compound & symmetry & method & ΔE$_f$ [eV/atom] & lab value \\
\hline
Cs2Ba2O3 & P21/c & r2SCAN+rVV10 & -2.09 & - \\
InAsTe$_3$ & R3m & optB86b-vdW & -0.12 & - \\
In2Nb3S6 & R32 & r2SCAN meta-GGA & -1.11 & - \\
NaAlO$_2$ & Fd$\bar{3}$m & r2SCAN meta-GGA & -2.50 & NaAlO2 (Pna21): formation enthalpy -1133 kJ/mol (298 K) \\
NbFe$_6$Ge$_6$ & P6/mmm & r2SCAN meta-GGA & -0.11 & - \\
Hf$_3$AlO & Cmcm & r2SCAN meta-GGA & -1.31 & - \\
Li$_5$NbO$_5$ & C2/m & r2SCAN meta-GGA & -2.46 & - \\
MgMnTe$_2$ & P$\bar{4}$m2 & r2SCAN meta-GGA & -0.82 & - \\
Sr$_2$OTe & P4/nmm & r2SCAN meta-GGA & -2.51 & - \\
NbCoSn & F-43m & r2SCAN meta-GGA & -0.30 & - \\
CaNi$_2$GeAs & I4mm & r2SCAN meta-GGA & -0.66 & - \\
Sc$_4$PS$_3$ & Pm$\bar{3}$m & r2SCAN meta-GGA & -2.05 & - \\
MgTi2(PO4)3 & R-3c & HSE06 hybrid DFT & -2.72 & - \\
ZrTi$_2$Ga$_4$ & I4/mmm & r2SCAN meta-GGA & -0.58 & - \\
Hf$_4$N$_3$ & R3m & r2SCAN meta-GGA & -1.64 & - \\
ScTaC$_2$ & R$\bar{3}$m & r2SCAN meta-GGA & -0.83 & - \\
Zr2PbC & P63/mmc & r2SCAN meta-GGA & -0.80 & - \\
PbSnO4 & Cmmm & r2SCAN0 & -1.36 & - \\
Na$_2$MoO$_4$ & Fd$\bar{3}$m & r2SCAN meta-GGA & -2.24 & formation enthalpy -1468.1 kJ/mol (298 K) \\
Sr$_2$CrO$_5$ & C2/m & r2SCAN+U & -2.56 & - \\
UTaC$_2$ & R$\bar{3}$m & r2SCAN meta-GGA & -0.60 & - \\
Mn$_6$CoRu & Cmmm & r2SCAN meta-GGA & -0.14 & - \\
BaPd$_5$Si$_2$ & Immm & r2SCAN meta-GGA & -0.70 & - \\
Hf$_6$RuGa$_2$ & P$\bar{6}$2m & r2SCAN meta-GGA & -0.43 & - \\